First-principles data

- MgFeAlO₄ (space group Imma), neutral Al_Mg defect, relative to the pure elements, supercell of 28 atoms: r²SCAN E_f -0.96 eV
- ordered Hf₀.₂₅Ti₀.₇₅Ge₀.₅Si₁.₅ (space group C2), Sb_Ge defect (10-fold site), 1 of 6 replaced: HISS D(E) averaged from about 0.4 eV below to about 0.4 eV above E_F 0.244 states/eV per atom
- In3SbTe2 (space group P-3m1), (10-10) surface, 3.7 Å film: HISS calculated band gap E_g 0.00 eV
- Nb4Ru5Ir (space group P-1), neutral Nb vacancy (12-fold site), 30-atom cell: GGA-PBEsol D(E) averaged from about 0.4 eV below to about 0.4 eV above E_F 0.751 states/eV per atom
- Ca2ScAgTe4 (space group P2/m): WC (remark: doubtful: it includes the strain energy of another functional's geometry) ΔE_f -1.13 eV atom⁻¹
- UTi₂O₆ (space group C2/m), (010)-oriented surface, film 7.5 angstroms in thickness: EV93 CBM depth below vacuum 3.15 eV
- La5Y3S8 (space group R-3m): r²SCAN unit-cell parameter a 8.072 Å, cell parameter along the c axis 20.25 Å
- CoPdB₂ (space group P2₁/c): r²SCAN (remark: doubtful: it includes the strain energy of another functional's geometry) ΔE_f -0.03 eV atom⁻¹
- WCo₂Ni (space group I4̄m2), (100)-oriented surface, film 3.5 angstroms in thickness: PBEsol+SOC D(E) averaged from about 0.2 eV below to about 0.2 eV above E_F 1.757 states/eV per atom, largest atomic spin magnetic moment 1.570 μ_B, largest magnitude of the atomic orbital moment μ_L 0.109 μ_B
- Sc3HfCu2 (space group P4mm), (110) surface, 4.5 Å film: MGGAC E_vac − E_F 3.44 eV
- BaCaSn (space group Pnma), (010)-oriented surface, film 7.9 angstroms in thickness: HISS calculated band gap E_g 0.39 eV
- Zr₂FePtSb₂ (space group I4̄2d), neutral Fe_Pt defect, relative to the pure elements, supercell of 24 atoms: GGA-PBEsol E_f 2.04 eV
- Hf₂Te₃ (space group R3̄), neutral V_Hf defect (8-fold site), calculated in a cell of 30 atoms: HSE06 D(E) averaged from about 0.4 eV below to about 0.4 eV above E_F 0.334 states/eV per atom
- ordered Ta₀.₅Nb₀.₅WMo₂ (space group P2/m): HSE06 calculated band gap E_g 0.00 eV
- Hf5Si3 (space group P63/mcm), Ti substituting for Si, 1 in 12: GGA-PBEsol substitution energy 3.18 eV
- Ba2Mg4In3Ga (space group P-4m2), neutral B interstitial, 30-atom cell, from the pure elements: r²SCAN E_f 1.40 eV
- Au₂AgAl (space group P4/mmm): HISS calculated band gap E_g 0.00 eV
- LiTlPb₂O₆ (space group R3), In_Pb defect (site 2 of 2), 1 of 8 replaced: M11 (remark: doubtful: the run may have ended in a false, metastable or unconverged electronic or spin state) calculated max. energy gap near E_F 1.655 eV, calculated E_LUMO − E_HOMO 0.000 eV, largest atomic spin magnetic moment 0.226 μ_B
- W₃S₄Te₂ (space group Cm), 2D sheet, 1L nanosheet: HSE06+D3(BJ) calculated direct band gap 2.096 eV
- PrNi2Ge2 (space group I4/mmm): GGA-PBEsol unit-cell parameter a 4.098 Å, cell parameter along the c axis 9.620 Å [measured: a = 4.136, c = 9.844 Å (CeAl2Ga2 type)]
- Ga3AlSb4 (space group Amm2), Pb substituting for Ga (site 2 of 2), 8.33% Pb: GGA-PBEsol calculated E_LUMO − E_HOMO 0.000 eV
- W₂MoS₄Te₂ (space group Cm): PET-OMat-S+D3(BJ) (machine-learned potential) (remark: without LO-TO splitting) highest optical phonon frequency at Γ 416 cm⁻¹
- γ-VH2 (space group Fm-3m), neutral H vacancy, 24-atom cell: r²SCAN D(E) averaged from about 0.4 eV below to about 0.4 eV above E_F 0.497 states/eV per atom
- chalcopyrite CuGaS2 (space group I-42d), Sn substituting for Ga, 1 in 8: GGA-PBEsol calculated E_LUMO − E_HOMO 0.000 eV